formula; system; method; remark; ¹⁷O quadrupole coupling C_Q (eQV_zz/h) [MHz]
a-InGaZnO₄ at a low density of 5.24 g/cm³; O atom (bonded to 1 In, 1 Ga and 1 Zn at 1.83 to 2.07 Å), melt-quench model no. 5, without defects; LAK on r2SCAN geometries; "such values missed their lab check; a learned potential made the glass"; 4.61